According to r²SCAN, the substitutional Al-Mn pair (both on Cu sites) in copper in Fm-3m, No. 225 (108-site cell, d_pair = 4.40 Å, site-to-site distance 4.37 Å, 2 host neighbors in common) (remark: this method missed its lab check on indium's pairs in Cu and Ag) has a binding energy (positive for attraction) of -0.002 eV.